Calculated properties

Task: estimate the r²SCAN+U result for NbV3O10 [Pc].
Answer: crystal density 4.48 g/cm³ and signed distance to the hull of all other phases (positive above) 59 meV/atom